{"formula": "Si dangling bond (backed by three N) with the Si replaced by P, near the interface of Si3N4 on the polar faces of GaN", "case": "GaN(000-1)/a-Si3N4, N face, interface 2, distance 5.1 Å into a-Si3N4", "xc": "HISS", "remark": "one site in one model; a metastable level in HSE06; the defect moves or rebonds away from this site; the same calculation in HSE06 missed its lab check", "transition level above valence band of GaN (+2/+1) [eV]": 1.53}
{"formula": "non-crystalline In2O3", "case": "In atom (with a share of the trapped electrons; neighbours O at 2.12, 2.13, 2.24 and 2.57 Å; nearest metal In at 2.86 Å; 1.87 Å from the defect) at an O vacancy (charge 0; the missing O was bonded to 4 In; nearest metals In at 1.9 Å, In at 2.1 Å, In at 2.3 Å, In at 2.8 Å and In at 3.9 Å)", "xc": "LAK ΔSCF on r2SCAN geometries", "remark": "not checked against measurements; a learned potential made the glass; the structure isn't a minimum in HSE06; it may ionize in a larger cell", "core-level In 3d binding-energy shift (relative to its element's mean in the defect-free film) [eV]": -0.34}
{"formula": "MgO (magnesia)", "case": "lithium-nitrogen pair (LiMg–NO), charge +3, Cs symmetry, local vibrational mode: the highest of 3", "xc": "r2SCAN meta-GGA", "remark": "its lab check passed, but had no case like this", "isotope shift of the harmonic wavenumber (¹⁵N in place of ¹⁴N at the defect's N) [cm-1]": -20.1}
{"formula": "amorphous In-Zn oxide (In:Zn = 1:3)", "case": "Zn atom (bonded to 4 O; 2.49 Å from the defect) at interstitial H (charge +1; as a hydroxyl; nearest metals Zn at 2.4 Å, Zn at 2.4 Å, Zn at 2.5 Å, Zn at 2.5 Å and In at 3.0 Å)", "xc": "HSE06 on r2SCAN geometries", "remark": "such values missed their lab check; a learned potential made the glass; includes a lasting rearrangement of the glass", "quadrupole coupling C_Q of ⁶⁷Zn [MHz]": -18.4}
{"formula": "non-crystalline Ga2O3", "case": "O atom (bonded to 3 Ga; 3.25 Å from the defect) at an O vacancy holding one H (charge +1; as H on metal; the missing O was bonded to 3 Ga; nearest metals Ga at 1.9 Å, Ga at 2.2 Å, Ga at 2.6 Å, Ga at 2.7 Å and Ga at 2.9 Å)", "xc": "r2SCAN meta-GGA", "remark": "such values missed their lab check; a learned potential made the glass", "quadrupole coupling C_Q of ¹⁷O [MHz]": 5.85, "field-gradient asymmetry η": 0.09}
{"formula": "reaction Ir(cod)(Cp)* + O* → Ir(Cp)* + cyclo[CH(O)CH2CH2CHCHCH2CH2CH]* on Ir(211)", "case": "cod: 1,5-cyclooctadiene", "xc": "rev-vdW-DF2", "remark": "this method puts whole depositions too far uphill; an adsorbate's ring lies on the surface, and has nearly left its metal", "reaction energy (each species adsorbed separately) [eV]": -0.81}
{"formula": "Janus monolayer Si2STe of SnS type with Si–S in the top sublayer and Si–Te in the bottom sublayer", "case": "in a form that is relaxed from a start with the two planes slid opposite ways, and the metals close together between the chalcogens, on the polar form's lattice", "xc": "r2SCAN+rVV10", "remark": "not checked against measurements; the gap closes away from the polar form, so it's sensitive to the k-mesh", "energy relative to the polar form [meV per 4-atom cell]": -715.93}
{"formula": "diffusion of the pair of substitutional Cu and a vacancy on Ni sites along the coincidence interface of NiAl(110) with Si-terminated 3C-SiC(111)", "case": "10:14 surface unit cells, twist angle 10.9°, in-plane strain in SiC of 1.4% and -0.6%", "xc": "r2SCAN meta-GGA", "remark": "this method missed its lab check; an idealized interface", "segregation energy from the same defect in bulk NiAl (negative if bound) [eV]": -0.43}
{"formula": "reaction 5 Mo((CH3)3CN)2(N(CH3)2)2(g) + 3/2 Si2H6(g) → Mo5Si3(s) + 10 CH3C(CH2)CH3(g) + 20 HCN(g) + 59/2 H2(g)", "xc": "r2SCAN+rVV10//rev-vdW-DF2", "remark": "this method missed its lab check, putting depositions too far uphill", "electronic reaction energy [eV]": 44.71, "reaction free energy with each gas at 1 bar (200 °C) [eV]": 1.62, "reaction free energy with each gas at 1 bar (300 °C) [eV]": -5.79, "reaction free energy with each gas at 1 bar (400 °C) [eV]": -13.25}
{"formula": "thermal ALD of RhAl on Al/Rh-terminated RhAl(110) from Rh(C2H4)2Cp, then Al(CH3)2Cl, then H2", "case": "doses: 10 Pa for 2 s then 100 Pa for 10 s then 100 Pa for 10 s, with 5 s purges", "xc": "a mean-field microkinetic model on RPBE//rev-vdW-DF2 (worse than guessing on published processes)", "remark": "this model missed its lab check; the model has no sink for the precursor's carbon, so any that stays limits growth; no growth of RhAl, with solid C favoured; that may be false, as this functional puts deposition too far uphill", "net Al growth per cycle (300 °C) [atoms/nm²]": 0.00, "net Rh growth per cycle (300 °C) [atoms/nm²]": 0.00}
{"formula": "aqueous etch step in which acetic acid breaks the In-O bond of the In2O3 model cluster In(OH)2(H2O)-OIn(OH)2(H2O)", "case": "1 M etchant, 3 more waters treated explicitly, bond from the metal to the incoming group forms first", "xc": "PBE0-D3(BJ)/SMD//B3LYP-D4", "remark": "this method missed its lab check; the metal has fewer neighbors than in many solids, so may react far more easily than its film; the metal may hold too few waters; ωB97M-V's barriers on metals are below measured ones; forms with a further bridge, which can be much lower, were left out", "Gibbs energy barrier at 25 °C (largest rise from the reactants or any minimum reached first) [kJ/mol]": 35.8, "log10 of the Eyring rate per bond in s⁻¹ (25 °C, 1 mol/L of etchant)": 6.5}
{"formula": "amorphous In-Ga-Zn-O (In:Ga:Zn = 3:2:1)", "case": "Ga atom (bonded to 5 O at 1.89 to 2.07 Å), defect-free, melt-quenched sample 3", "xc": "r2SCAN with semicore states", "remark": "such values missed their lab check; a learned potential made the glass", "quadrupole coupling C_Q of ⁷¹Ga [MHz]": 10.2}
{"formula": "amorphous In-Ga-Zn oxide (In:Ga:Zn = 1:3:2)", "case": "hydroxyl's O at interstitial H (charge +1)", "xc": "LAK with a full core hole on r2SCAN geometries", "remark": "such values missed their lab check; a learned potential made the glass; some sites include a lasting rearrangement of the glass", "centroid of the O K-edge absorption (over 528 to 548 eV, with 1 eV broadening, calibrated to ZnO's measured peak, lowest of 35 sites) [eV]": 538.88, "centroid of the O K-edge absorption (over 528 to 548 eV, with 1 eV broadening, calibrated to ZnO's measured peak, highest of 35 sites) [eV]": 540.06, "scatter (1σ) of the centroid of the O K-edge absorption (over 35 sites) [eV]": 0.30, "centroid of the O K-edge absorption (over 528 to 548 eV, with 1 eV broadening, calibrated to ZnO's measured peak, mean over the 3 sites where it's bonded to 2 Ga) [eV]": 539.60, "centroid of the O K-edge absorption (over 528 to 548 eV, with 1 eV broadening, calibrated to ZnO's measured peak, mean over the 5 sites where it's bonded to 1 Ga and 1 Zn) [eV]": 539.39, "centroid of the O K-edge absorption (over 528 to 548 eV, with 1 eV broadening, calibrated to ZnO's measured peak, mean over the 3 sites where it's bonded to 1 Ga and 2 Zn) [eV]": 539.68}
{"formula": "Ge (germanium)", "case": "tin-hydrogen pair (Sn_Ge–H_i), at the measured lattice, charge 0, spin 1/2, about C3v symmetry, nucleus: Ge with 3 Ge at 2.43 to 2.45 Å and 1 Sn at 2.60 Å, 2.6 Å from the atom with the most spin, mean of 3 alike", "xc": "HSE06 hybrid DFT", "remark": "this charge is never the stable one; sensitive to the k-mesh; rough, as it's sensitive to the k-mesh; the isotropic part lacks core polarization", "isotropic ⁷³Ge hyperfine coupling a [MHz]": -5.26, "axial ⁷³Ge hyperfine coupling b (A∥ = a + 2b) [MHz]": -1.49}
{"formula": "isolated Ti(ads) on biaxially strained Pt(111) (ε = −3%, compressive)", "xc": "GGA-PBEsol", "remark": "not checked against measurements", "hopping diffusion barrier in the easiest direction [eV]": 0.196}
{"formula": "SiH3-SnH3 + H2O2 reaction in water (Si–Sn bond oxidation, cluster model of SiGeSn)", "case": "3 further explicit waters, etchant at 1 mol/L, a second alternative to the lowest path found, multistep oxidation", "xc": "ωB97M-V/SMD//B3LYP-D4", "remark": "this method missed its lab check", "Gibbs energy barrier at 25 °C (largest rise from the reactants or any minimum reached first) [kJ/mol]": 124.7}
{"formula": "H3PO4-mediated In–O bond scission in [In(OH)3–OSi(OH)3]⁻ (In silicate cluster model) in water", "case": "1 M etchant, 3 more waters treated explicitly, bond from the metal to the incoming group forms first", "xc": "ωB97M-V/SMD//B3LYP-D4", "remark": "this method missed its lab check; a structure keeps a stray imaginary mode; includes the metal's uptake of water; the metal may hold too few waters; forms with a further bridge, which can be much lower, were left out", "electronic energy of the first intermediate relative to the separated reactants (with the bond whole and a new group other than water on the metal) [kJ/mol]": -163.9}
{"formula": "cubic ordered In0.25Al0.75P", "sg": "P-43m", "case": "substitutional copper impurity at the aluminum site (CuAl), chemically ordered alloy", "xc": "HSE06 hybrid DFT", "remark": "this method missed its lab check", "highest stable charge [e]": 0.00, "lowest stable charge [e]": -2}
{"formula": "amorphous Ga-Zn-O with Ga:Zn = 1:2", "case": "O atom (bonded to 3 Zn; 2.81 Å from the defect) at an O vacancy with one H 3.9 Å away (charge -1; as H on metal; the missing O was bonded to 1 Ga and 3 Zn; the metals nearest to the vacant site are Zn at 1.5 Å, Zn at 1.6 Å, Zn at 1.8 Å, Zn at 2.0 Å and Zn at 3.3 Å)", "xc": "LAK on r2SCAN geometries", "remark": "such values missed their lab check; a learned potential made the glass; metals trap two of the electrons, and in HSE06 such forms are almost never as stable as charge +1", "quadrupole coupling C_Q of ¹⁷O [MHz]": 3.98}
{"formula": "N-on-O substitution close to the Al2O3/Al0.25Ga0.75N(0001) heterointerface", "case": "interface 2 between Al0.25Ga0.75N (N face, (000-1)) and amorphous Al2O3, 1.1 Å into the Al2O3, 3 Al nearest neighbours", "xc": "HISS", "remark": "one site in one model; the same calculation in HSE06 missed its lab check", "effective correlation energy U (charge 0) [eV]": 1.39}
{"formula": "bare Co(0001)", "case": "ordered monolayer of the phosphonic acid C11H26NO3P (R-PO(OH)2 → RPO3H* + ½ H2, R = 11-aminoundecyl), 4.76 molecules per nm², 1 per cell", "xc": "optB88-vdW on rev-vdW-DF2 geometries", "remark": "not checked against measurements", "reaction energy per molecule (from the uncoated surface and the gas, negative if favourable) [eV]": -3.16}
{"formula": "ordered Hf0.5Zr0.5O2", "sg": "Pc", "case": "substitutional silver impurity at the hafnium site (AgHf), polar orthorhombic phase, Hf and Zr in alternate (001) planes, charge 0, spin 1/2, about C1 symmetry, nucleus: Hf with 8 O at 2.04 to 2.69 Å, 2.69 Å from the atom with the most spin", "xc": "HSE06 hybrid DFT", "remark": "hardly checked against measurements for such a metal; the isotropic part lacks core polarization", "principal ¹⁷⁷Hf hyperfine value (smallest in size) [MHz]": -8.25, "principal ¹⁷⁷Hf hyperfine value (middle in size) [MHz]": -8.92, "principal ¹⁷⁷Hf hyperfine value (largest in size) [MHz]": -9.89}
{"formula": "added boron atom in amorphous TiN", "case": "average over simulation cells, zero-point energy not included", "xc": "PBEsol on rescaled r2SCAN geometries", "remark": "not checked against measurements; the glass itself settled at a site, which makes this unsure; a most stable site has a host atom moved to another place, and a lower one may have been missed; an unconverged hop may be higher; for H in metallic glasses such barriers are mostly above the measured ones; a learned potential made the glass", "activation energy of diffusion [eV]": 2.46}
{"formula": "β-Si3N4", "sg": "P63/m", "case": "Ge on Si's site next to interstitial H, net spin 1 μB at charge 0 and 0 μB at charge -1", "xc": "r2SCAN + one-dimensional multiphonon theory with HSE06 coupling", "remark": "it has rearranged away from the named sites; one charge is never the lowest (negative U); such values missed their lab check badly, and real capture can be far faster", "direct multiphonon capture cross-section at 300 K (electron capture at charge 0) [cm²]": 1e-23}